Relaxed structures from a DFT study of these cases:
- B on Si's site with added H near the interface of SiO2 on Si(001)
- B on Si's site near the interface of SiO2 on Si(001)

They can include metastable forms and reference structures, such as a clean host or a free molecule. Learned potentials proposed many of the starting structures, and made any amorphous part.

A periodic cell (BH7O86Si165), relaxed in HSE06:
259
Lattice="12.1738 0 0 0 12.1738 0 -0.3008 0.1299 29.8115" pbc="T T T"
O 0.962 8.33 0.04
O 5.974 6.084 0.139
Si 9.358 11.263 0.142
O 3.811 1.372 0.26
Si 2.457 8.954 0.426
O 10.421 10.118 0.529
Si 2.259 0.92 0.577
Si 5.291 1.913 0.726
Si 4.484 5.56 0.652
Si 7.46 6.628 0.704
Si 11.719 7.687 0.662
Si 7.117 10.57 0.668
Si 11.9 3.912 0.774
Si 9.555 3.298 0.935
O 9.855 0.336 1.023
Si 2.316 10.978 1.718
Si 3.515 7.342 1.844
Si 6.105 0.077 1.962
Si 1.108 2.433 1.98
Si 12.093 5.877 2.012
Si 7.204 8.595 1.969
Si 10.905 9.438 1.959
Si 4.814 3.739 2.081
Si 8.409 4.979 2.07
Si 9.65 1.403 2.246
Si 0.512 10.408 3.206
Si 4.16 11.562 3.181
Si 2.914 3.144 3.333
Si 1.76 6.644 3.28
Si 5.321 8.008 3.265
Si 6.631 4.287 3.427
Si 10.244 5.56 3.417
Si 9.039 9.095 3.367
Si 7.797 0.687 3.461
Si 11.574 1.779 3.472
Si 3.52 1.228 4.592
Si 1.113 8.534 4.582
Si 10.868 3.678 4.713
Si 2.356 4.919 4.737
Si 5.991 6.178 4.665
Si 4.743 9.802 4.65
Si 8.438 10.967 4.699
Si 7.19 2.484 4.8
Si 9.649 7.344 4.793
Si 12.115 12.109 4.75
Si 5.318 1.833 6.03
Si 4.191 5.532 6.048
Si 2.92 9.161 5.992
Si 6.588 10.363 6.027
Si 1.748 0.632 6.059
Si 9.047 3.069 6.087
Si 0.515 4.309 6.061
Si 7.802 6.725 6.085
Si 11.512 7.947 6.07
Si 10.256 11.563 6.076
Si 9.662 1.241 7.417
Si 1.07 2.472 7.419
Si 4.759 3.676 7.382
Si 8.434 4.891 7.436
Si 12.055 6.09 7.445
Si 3.558 7.357 7.386
Si 7.203 8.554 7.421
Si 10.873 9.755 7.435
Si 2.342 10.976 7.391
Si 5.974 12.191 7.382
Si 7.812 0.624 8.726
Si 2.937 3.07 8.729
Si 6.588 4.257 8.749
Si 1.728 6.749 8.741
Si 4.162 11.575 8.748
Si 11.382 2.013 8.834
Si 10.279 5.34 8.847
Si 5.383 7.935 8.772
Si 9.05 9.107 8.781
Si 0.51 10.441 8.767
B 10.644 3.614 9.924
Si 12.064 0.131 10.1
Si 3.567 1.255 10.088
Si 7.249 2.454 10.101
Si 2.417 4.927 10.075
Si 5.999 6.088 10.123
Si 9.65 7.235 10.117
Si 1.115 8.58 10.088
Si 4.785 9.769 10.112
Si 8.443 10.981 10.091
H 11.672 3.869 10.748
Si 9.176 3.135 11.299
Si 5.406 1.851 11.432
Si 11.47 7.935 11.433
Si 2.948 9.145 11.433
Si 6.614 10.4 11.45
Si 10.26 11.634 11.446
Si 1.742 0.666 11.46
Si 4.191 5.502 11.524
Si 7.824 6.676 11.5
Si 0.775 4.351 11.615
Si 10.832 9.772 12.747
Si 6.006 0.058 12.812
Si 9.689 1.346 12.75
Si 4.824 3.636 12.84
Si 8.483 4.829 12.841
Si -0.037 6.155 12.833
Si 3.54 7.358 12.842
Si 7.192 8.551 12.767
Si 2.333 10.97 12.752
Si 1.225 2.451 12.929
Si 7.85 0.779 14.117
Si 5.385 7.984 14.147
Si 8.992 9.206 14.093
Si 0.503 10.324 14.067
Si 4.148 11.562 14.108
Si 11.487 1.906 14.192
Si 6.618 4.218 14.238
Si 10.348 5.499 14.166
Si 3.087 3.017 14.302
Si 1.761 6.709 14.254
Si 9.724 7.406 15.4
Si 8.385 11.089 15.39
Si -0.094 12.153 15.394
Si 6 6.159 15.45
Si 1.062 8.557 15.547
Si 4.783 9.793 15.522
Si 3.608 1.094 15.622
Si 10.934 3.714 15.624
Si 2.519 4.899 15.603
Si 7.16 2.394 15.728
Si 7.955 6.597 16.624
Si 6.458 10.937 16.736
Si 10.287 11.435 16.694
Si 1.781 0.103 16.787
Si 2.848 9.361 16.8
Si 8.894 3.56 16.87
Si 0.693 4.321 16.922
Si 11.253 8.457 16.857
Si 5.551 1.043 16.989
Si 4.338 5.577 16.991
O 8.304 5.072 17.098
O 10.733 9.951 17.217
O 2.334 10.825 17.302
O 0.403 5.769 17.601
H 4.817 4.35 17.695
H 10.044 0.138 17.868
O 7.856 7.627 17.884
O 3.094 8.42 18.13
O 6.91 10.161 18.122
O 1.262 0.763 18.18
O 1.062 3.341 18.173
O 9.221 3.114 18.412
O 11.338 7.836 18.363
Si 4.172 7.306 18.631
Si 11.703 6.345 18.829
Si 7.048 8.688 18.783
O 5.557 8.089 18.94
Si 1.59 2.083 19.033
O 10.369 5.465 18.979
Si 4.611 1.323 19.202
O 3.201 2.168 19.226
Si 9.669 4.147 19.586
O 4.322 12.008 19.813
O 3.743 6.719 20.106
O 5.629 2.106 20.188
O 0.399 6.343 20.167
O 7.848 8.841 20.173
O 0.784 1.971 20.432
O 8.412 4.636 20.444
O 10.763 3.402 20.47
H 2.13 11.006 20.61
O 6.09 5.736 20.797
O 10.589 0.871 21.141
O 7.999 1.459 21.098
H 2.408 7.955 21.057
O 8.724 11.145 21.143
Si 3.462 11.39 21.069
Si 11.537 2.193 21.172
Si 4.714 6.357 21.375
Si 6.548 2.019 21.515
Si 7.275 4.92 21.528
Si 8.122 9.695 21.518
Si 0.536 6.963 21.647
Si 9.115 0.438 21.666
O 1.714 8.059 21.713
O 4.207 10.104 21.703
O 6.718 3.514 22.102
O 11.327 7.671 22.056
O 3.351 0.356 22.215
O 5.045 7.697 22.2
O 4.011 5.23 22.288
O 6.72 9.802 22.297
O 9.185 9.013 22.501
O 5.857 1.082 22.649
O 0.791 5.703 22.626
Si 5.236 9.251 22.594
O 11.776 2.656 22.702
O 7.773 5.813 22.782
Si 4.332 1.142 23.221
O 3.896 2.689 23.175
O 9.967 4.564 23.209
Si 10.382 8.235 23.22
O 9.043 0.533 23.281
Si 3.881 4.241 23.562
Si 11.011 3.509 23.843
Si 8.955 5.638 23.871
O 9.735 7.029 24.092
Si 1.083 5.322 24.157
O 11.258 9.152 24.231
O 5.001 9.417 24.194
O 2.464 4.523 24.264
O 11.305 0.238 24.485
Si 9.858 0.936 24.607
O 4.236 0.464 24.695
O -0.076 4.329 24.709
O 5.045 4.532 24.653
O 10.118 2.521 24.751
O 1.148 6.673 25.021
O 1.696 11.995 24.983
O 4.794 7.058 25.162
O 8.405 5.11 25.286
Si 5.43 8.509 25.47
O 7.053 8.502 25.637
Si 0.222 12.15 25.631
Si 11.171 9.368 25.842
Si 3.084 12.281 25.777
O 9.073 0.455 25.912
Si 4.942 5.612 25.855
O 9.585 9.41 26.124
O -0.248 10.738 26.306
Si 1.124 7.371 26.473
O 2.257 8.523 26.517
O 0.319 1.299 26.601
O 11.868 8.124 26.628
Si 8.069 9.27 26.646
O 6.279 5.731 26.738
O 3.303 11.008 26.742
O 2.909 1.392 26.753
Si 7.751 5.075 26.757
O 3.683 5.21 26.762
O 7.467 10.763 26.829
O 4.806 8.988 26.888
O 7.46 3.561 27.215
Si 8.29 12.103 27.201
Si 3.312 9.485 27.271
Si 1.559 1.92 27.486
O 1.75 3.541 27.641
O 1.397 6.196 27.573
O 7.29 1.047 27.775
Si 2.485 4.997 27.813
O 8.715 5.892 27.775
O 8.159 8.481 28.051
Si 7.286 2.522 28.431
O 9.321 11.725 28.386
Si 8.728 7.161 28.814
O 1.278 1.21 28.915
O 3.001 9.391 28.859
H -0.177 4.274 29.175
H 6.029 10.478 29.238
O 5.892 2.588 29.267
O 3.169 5.175 29.272
O 8.549 2.823 29.384
O 10.254 7.432 29.353

A periodic cell (BH7O86Si165, charge -1, net moment 1 μB), relaxed in HSE06:
259
Lattice="12.1738 0 0 0 12.1738 0 -0.3008 0.1299 29.8115" pbc="T T T"
O 0.954 8.357 0.032
O 5.979 6.102 0.142
Si 9.358 11.284 0.148
O 3.82 1.405 0.249
Si 2.451 8.973 0.425
O 10.419 10.134 0.523
Si 2.271 0.945 0.577
Si 5.297 1.937 0.736
Si 4.489 5.577 0.661
Si 7.464 6.646 0.716
Si 11.718 7.709 0.67
Si 7.117 10.596 0.674
Si 11.908 3.933 0.78
Si 9.562 3.315 0.941
O 9.862 0.354 1.027
Si 2.327 11.007 1.709
Si 3.508 7.363 1.837
Si 6.109 0.101 1.976
Si 1.117 2.454 1.984
Si 12.098 5.898 2.016
Si 7.206 8.621 1.973
Si 10.908 9.465 1.961
Si 4.823 3.759 2.095
Si 8.413 4.994 2.078
Si 9.658 1.421 2.255
Si 5.307 8.039 3.249
Si 0.522 10.452 3.187
Si 4.162 11.585 3.191
Si 2.92 3.164 3.345
Si 1.765 6.664 3.287
Si 6.639 4.307 3.443
Si 10.249 5.581 3.421
Si 9.043 9.127 3.373
Si 7.806 0.71 3.474
Si 11.583 1.802 3.48
Si 1.133 8.587 4.547
Si 3.526 1.248 4.607
Si 5.968 6.215 4.642
Si 10.875 3.699 4.721
Si 4.748 9.822 4.657
Si 8.453 10.996 4.723
Si 7.206 2.503 4.822
Si 2.356 4.934 4.753
Si 9.651 7.368 4.789
Si 12.124 12.132 4.758
Si 5.329 1.851 6.044
Si 11.531 8.014 6.018
Si 2.926 9.171 5.997
Si 6.593 10.385 6.037
Si 1.754 0.646 6.074
Si 9.072 3.08 6.111
Si 0.518 4.308 6.082
Si 4.199 5.545 6.058
Si 7.777 6.765 6.051
Si 10.272 11.608 6.107
Si 5.987 0.039 7.398
Si 4.775 3.69 7.402
Si 8.377 4.93 7.376
Si -0.058 6.184 7.361
Si 3.553 7.36 7.399
Si 7.201 8.572 7.426
Si 10.88 9.775 7.438
Si 2.353 10.981 7.4
Si 9.714 1.285 7.485
Si 1.086 2.472 7.455
Si 10.162 5.804 8.545
Si 7.824 0.675 8.74
Si 2.952 3.085 8.749
Si 6.604 4.273 8.774
Si 1.744 6.708 8.77
Si 5.381 7.943 8.775
Si 9.034 9.182 8.782
Si 0.531 10.4 8.775
Si 4.173 11.582 8.759
Si 11.462 1.975 8.943
H 10.726 4.444 9.562
Si -0.066 0.061 10.123
Si 3.584 1.257 10.101
Si 7.32 2.494 10.136
Si 2.293 4.857 10.137
Si 5.962 6.087 10.133
Si 9.607 7.36 10.145
Si 1.114 8.54 10.095
Si 4.784 9.769 10.119
Si 8.435 11.035 10.101
B 10.998 3.43 10.309
Si 5.442 1.855 11.431
Si 9.278 3.092 11.374
Si 0.417 4.133 11.391
Si 2.946 9.121 11.437
Si 1.762 0.65 11.488
Si 4.13 5.466 11.505
Si 7.807 6.648 11.502
Si 11.479 7.891 11.459
Si 6.618 10.394 11.454
Si 10.274 11.614 11.461
Si -0.041 6.013 12.745
Si 9.691 1.293 12.809
Si 4.812 3.623 12.837
Si 8.501 4.803 12.85
Si 3.529 7.324 12.836
Si 7.191 8.532 12.766
Si 10.834 9.742 12.754
Si 2.338 10.945 12.759
Si 6.006 12.221 12.817
Si 1.189 2.474 12.884
Si 7.843 0.735 14.145
Si 5.378 7.959 14.137
Si 8.99 9.18 14.1
Si 0.502 10.304 14.074
Si 4.149 11.539 14.111
Si 11.507 1.873 14.205
Si 6.614 4.2 14.226
Si 10.36 5.493 14.158
Si 1.72 6.649 14.196
Si 3.057 2.989 14.273
Si 6.002 6.138 15.444
Si 9.726 7.381 15.405
Si 8.377 11.05 15.416
Si -0.095 12.127 15.413
Si 1.055 8.505 15.517
Si 4.782 9.765 15.518
Si 3.592 1.077 15.613
Si 10.927 3.694 15.615
Si 2.507 4.873 15.575
Si 7.154 2.378 15.725
Si 7.953 6.577 16.623
Si 6.445 10.91 16.747
Si 10.288 11.403 16.706
Si 2.84 9.315 16.776
Si 1.784 12.236 16.792
Si 8.891 3.544 16.865
Si 0.69 4.291 16.904
Si 11.261 8.432 16.851
Si 5.54 1.025 16.976
Si 4.327 5.548 16.969
O 8.298 5.054 17.113
O 10.743 9.922 17.234
O 2.325 10.775 17.292
O 0.422 5.729 17.618
H 4.806 4.326 17.68
H 10.041 0.102 17.885
O 7.85 7.612 17.883
O 1.054 3.291 18.146
O 3.091 8.385 18.119
O 6.881 10.142 18.147
O 1.295 0.71 18.207
O 9.214 3.096 18.413
O 11.359 7.81 18.36
Si 4.167 7.27 18.616
Si 11.711 6.319 18.825
Si 7.035 8.664 18.784
O 5.551 8.052 18.949
Si 1.594 2.056 19.025
O 10.369 5.45 18.978
Si 4.612 1.319 19.187
O 3.203 2.166 19.235
Si 9.664 4.134 19.578
O 4.324 12.007 19.815
O 3.735 6.694 20.101
O 5.633 2.1 20.181
O 0.39 6.317 20.177
O 7.841 8.818 20.177
O 0.782 1.961 20.427
O 8.413 4.63 20.446
O 10.752 3.389 20.473
H 2.129 11.003 20.611
O 6.09 5.73 20.803
H 2.406 7.928 21.034
O 10.591 0.858 21.147
O 8.001 1.453 21.101
O 8.718 11.136 21.136
Si 3.462 11.391 21.064
Si 11.537 2.183 21.165
Si 4.709 6.351 21.368
Si 6.547 2.014 21.507
Si 7.276 4.913 21.528
Si 8.12 9.683 21.511
Si 0.538 6.95 21.646
Si 9.114 0.426 21.663
O 1.724 8.039 21.702
O 4.209 10.108 21.703
O 6.718 3.506 22.101
O 11.338 7.672 22.064
O 3.347 0.355 22.214
O 5.036 7.694 22.192
O 4.011 5.229 22.294
O 6.722 9.791 22.298
O 9.19 9.012 22.495
O 5.855 1.078 22.643
O 0.791 5.698 22.636
Si 5.234 9.247 22.588
O 11.779 2.651 22.696
O 7.775 5.805 22.785
Si 4.332 1.141 23.216
O 3.897 2.688 23.18
O 9.977 4.571 23.208
Si 10.385 8.237 23.22
O 9.041 0.514 23.28
Si 3.883 4.241 23.566
Si 11.013 3.505 23.835
Si 8.96 5.639 23.872
O 9.735 7.033 24.091
Si 1.084 5.315 24.165
O 11.255 9.157 24.234
O 4.999 9.417 24.189
O 2.468 4.522 24.273
O 11.305 0.242 24.487
Si 9.854 0.933 24.602
O 4.237 0.464 24.691
O 10.109 2.519 24.735
O -0.073 4.315 24.712
O 5.048 4.532 24.658
O 1.141 6.666 25.03
O 1.695 12.002 24.98
O 4.803 7.061 25.156
O 8.415 5.114 25.29
Si 5.432 8.515 25.466
O 7.054 8.516 25.637
Si 0.223 12.158 25.632
Si 3.084 0.113 25.773
Si 11.171 9.375 25.845
O 9.072 0.461 25.911
Si 4.948 5.617 25.855
O 9.585 9.42 26.128
O -0.246 10.744 26.307
Si 1.125 7.375 26.477
O 2.257 8.528 26.506
O 0.323 1.308 26.599
O 11.869 8.13 26.629
O 2.911 1.4 26.746
O 6.287 5.741 26.734
Si 8.068 9.281 26.651
O 3.302 11.013 26.735
Si 7.76 5.088 26.761
O 3.688 5.225 26.763
O 7.468 10.775 26.832
O 4.803 8.992 26.883
O 7.467 3.574 27.221
Si 8.29 12.117 27.206
Si 3.309 9.49 27.267
Si 1.565 1.931 27.484
O 1.759 3.553 27.633
O 1.404 6.207 27.581
O 7.291 1.065 27.773
Si 2.494 5.007 27.82
O 8.72 5.909 27.776
O 8.155 8.492 28.052
Si 7.295 2.537 28.44
O 9.322 11.745 28.389
Si 8.728 7.176 28.824
O 1.286 1.226 28.912
O 2.995 9.399 28.851
H -0.173 4.292 29.178
H 6.032 10.514 29.241
O 5.902 2.607 29.274
O 3.182 5.181 29.274
O 8.562 2.835 29.385
O 10.254 7.452 29.355

A periodic cell (BH7O86Si165, charge -2), relaxed in HSE06:
259
Lattice="12.1738 0 0 0 12.1738 0 -0.3008 0.1299 29.8115" pbc="T T T"
O 0.969 8.336 0.045
O 5.988 6.091 0.141
Si 9.359 11.265 0.156
O 3.826 1.386 0.254
Si 2.465 8.957 0.445
O 10.432 10.133 0.546
Si 2.277 0.928 0.593
Si 5.305 1.919 0.742
Si 4.5 5.567 0.67
Si 7.47 6.633 0.728
Si 11.726 7.694 0.683
Si 7.12 10.577 0.686
Si 11.916 3.919 0.793
O 9.845 0.361 1.003
Si 9.569 3.31 0.952
Si 2.331 10.986 1.73
Si 3.529 7.347 1.861
Si 6.119 0.087 1.983
Si 1.125 2.438 1.996
Si 12.103 5.883 2.03
Si 7.214 8.603 1.988
Si 10.915 9.446 1.98
Si 4.837 3.744 2.096
Si 8.422 4.985 2.089
Si 9.66 1.408 2.255
Si 0.527 10.416 3.22
Si 4.173 11.569 3.199
Si 2.936 3.147 3.346
Si 1.775 6.646 3.298
Si 5.337 8.006 3.289
Si 10.257 5.563 3.44
Si 9.049 9.102 3.389
Si 7.813 0.7 3.484
Si 11.582 1.78 3.483
Si 6.65 4.291 3.454
Si 3.536 1.233 4.613
Si 1.128 8.544 4.592
Si 10.87 3.672 4.734
Si 6.024 6.182 4.699
Si 4.756 9.807 4.665
Si 8.457 10.979 4.723
Si 7.224 2.496 4.838
Si 2.38 4.917 4.752
Si 9.645 7.345 4.812
Si -0.048 12.114 4.768
Si 5.338 1.844 6.048
Si 2.938 9.158 6.008
Si 6.601 10.367 6.042
Si 1.757 0.64 6.077
Si 9.06 3.113 6.149
Si 0.532 4.306 6.06
Si 4.216 5.535 6.069
Si 7.837 6.683 6.144
Si 11.52 7.954 6.061
Si 10.271 11.586 6.112
Si 1.085 2.477 7.443
Si 4.788 3.682 7.412
Si -0.076 6.108 7.412
Si 3.572 7.357 7.409
Si 7.218 8.549 7.422
Si 10.884 9.755 7.444
Si 2.352 10.975 7.401
Si 5.993 12.2 7.4
Si 9.706 1.279 7.462
Si 8.589 4.937 7.571
Si 7.834 0.652 8.744
Si 2.952 3.091 8.744
Si 6.645 4.275 8.737
Si 1.742 6.719 8.749
Si 5.401 7.934 8.777
Si 9.046 9.121 8.786
Si 0.523 10.426 8.78
Si 4.173 11.58 8.759
Si 11.419 2.053 8.911
Si 10.611 5.403 9.113
H 11.918 5.983 10.01
Si -0.09 0.12 10.1
Si 3.569 1.259 10.093
Si 7.298 2.49 10.121
B 10.89 3.619 10.137
Si 2.29 4.877 10.118
Si 5.965 6.065 10.123
Si 9.62 7.272 10.143
Si 1.097 8.548 10.084
Si 4.782 9.763 10.116
Si 8.448 10.996 10.095
Si 9.264 3.15 11.304
Si 0.339 4.235 11.284
Si 5.425 1.861 11.42
Si 11.456 7.913 11.448
Si 2.932 9.132 11.424
Si 6.614 10.399 11.448
Si 1.74 0.676 11.477
Si 4.124 5.468 11.491
Si 7.79 6.669 11.496
Si 10.269 11.639 11.453
Si -0.056 6.048 12.735
Si 10.835 9.769 12.745
Si 2.323 10.963 12.741
Si 5.999 0.059 12.805
Si 9.683 1.346 12.762
Si 1.144 2.538 12.814
Si 4.797 3.632 12.827
Si 8.486 4.824 12.836
Si 3.517 7.331 12.823
Si 7.179 8.543 12.766
Si 7.843 0.767 14.116
Si 10.351 5.512 14.148
Si 5.361 7.973 14.13
Si 8.986 9.204 14.085
Si 0.495 10.328 14.069
Si 4.136 11.554 14.095
Si 11.5 1.897 14.172
Si 3.016 3.006 14.234
Si 6.602 4.213 14.212
Si 1.707 6.662 14.19
Si 5.991 6.15 15.433
Si 9.714 7.402 15.394
Si 8.369 11.077 15.392
Si -0.107 12.156 15.396
Si 1.046 8.523 15.506
Si 4.764 9.78 15.507
Si 3.568 1.099 15.587
Si 10.916 3.707 15.596
Si 2.497 4.884 15.561
Si 7.145 2.396 15.71
Si 7.943 6.591 16.61
Si 6.433 10.929 16.722
Si 10.278 11.422 16.688
Si 1.769 0.083 16.777
Si 8.884 3.56 16.85
Si 11.25 8.452 16.838
Si 2.824 9.336 16.769
Si 0.679 4.302 16.889
Si 5.522 1.042 16.952
Si 4.316 5.562 16.959
O 8.295 5.072 17.112
O 10.732 9.942 17.227
O 2.308 10.796 17.287
O 0.404 5.738 17.609
H 4.796 4.35 17.688
H 10.029 0.117 17.87
O 7.833 7.62 17.88
O 1.05 3.311 18.143
O 3.079 8.408 18.119
O 6.874 10.158 18.127
O 1.288 0.726 18.201
O 9.208 3.113 18.403
O 11.35 7.828 18.352
Si 4.156 7.288 18.602
Si 11.7 6.336 18.812
Si 7.022 8.682 18.767
Si 1.588 2.072 19.014
O 10.357 5.472 18.989
O 5.537 8.073 18.95
Si 4.605 1.326 19.17
O 3.196 2.175 19.239
Si 9.654 4.147 19.568
O 4.32 12.016 19.813
O 3.728 6.708 20.094
O 5.63 2.099 20.171
O 0.385 6.331 20.166
O 7.828 8.839 20.164
O 0.775 1.975 20.42
O 8.404 4.632 20.447
O 10.74 3.398 20.468
H 2.127 11.004 20.608
O 6.085 5.741 20.799
H 2.397 7.938 21.02
O 10.586 0.867 21.145
O 7.997 1.461 21.109
O 8.714 11.145 21.141
Si 3.459 11.398 21.059
Si 11.531 2.195 21.155
Si 4.701 6.361 21.357
Si 6.537 2.018 21.499
Si 7.266 4.917 21.523
Si 8.113 9.69 21.502
Si 0.533 6.957 21.635
Si 9.112 0.435 21.665
O 1.722 8.044 21.696
O 4.207 10.119 21.708
O 6.701 3.512 22.095
O 11.335 7.677 22.06
O 3.337 0.359 22.214
O 5.028 7.7 22.191
O 4.008 5.235 22.285
O 6.72 9.793 22.301
O 9.184 9.011 22.483
O 5.847 1.081 22.638
O 0.787 5.705 22.627
Si 5.23 9.251 22.588
O 11.773 2.659 22.689
O 7.764 5.803 22.786
Si 4.325 1.143 23.213
O 3.892 2.692 23.178
O 9.967 4.569 23.209
Si 10.378 8.238 23.213
O 9.047 0.518 23.284
Si 3.881 4.246 23.557
Si 11.01 3.508 23.832
Si 8.95 5.638 23.871
O 9.727 7.033 24.083
Si 1.082 5.322 24.156
O 11.248 9.156 24.229
O 5 9.415 24.191
O 2.464 4.526 24.261
O 11.316 0.247 24.485
Si 9.862 0.932 24.606
O 5.045 4.535 24.649
O 4.235 0.464 24.689
O 10.115 2.52 24.739
O -0.075 4.323 24.704
O 1.145 6.67 25.024
O 1.699 11.994 24.985
O 4.799 7.059 25.158
O 8.412 5.114 25.292
Si 5.431 8.512 25.469
O 7.053 8.509 25.64
Si 0.227 12.153 25.636
Si 11.169 9.368 25.842
Si 3.088 12.28 25.777
O 9.09 0.45 25.916
Si 4.946 5.613 25.854
O 9.584 9.409 26.126
O -0.249 10.739 26.302
Si 1.128 7.37 26.477
O 2.26 8.524 26.512
O 0.329 1.299 26.608
O 11.871 8.125 26.622
O 2.916 1.393 26.749
O 6.284 5.735 26.732
Si 8.068 9.274 26.656
O 3.307 11.006 26.737
Si 7.759 5.084 26.767
O 3.686 5.213 26.758
O 7.471 10.771 26.823
O 4.805 8.987 26.886
O 7.467 3.57 27.222
Si 8.303 12.104 27.211
Si 3.312 9.484 27.278
Si 1.573 1.92 27.498
O 1.766 3.542 27.641
O 1.405 6.196 27.573
O 7.314 1.061 27.773
Si 2.498 5 27.825
O 8.719 5.909 27.776
O 8.159 8.486 28.056
Si 7.304 2.531 28.446
O 9.327 11.708 28.389
Si 8.733 7.17 28.835
O 1.297 1.207 28.92
O 2.999 9.39 28.859
H -0.167 4.279 29.19
H 6.04 10.493 29.249
O 5.907 2.586 29.27
O 3.189 5.183 29.273
O 8.569 2.843 29.385
O 10.262 7.448 29.356
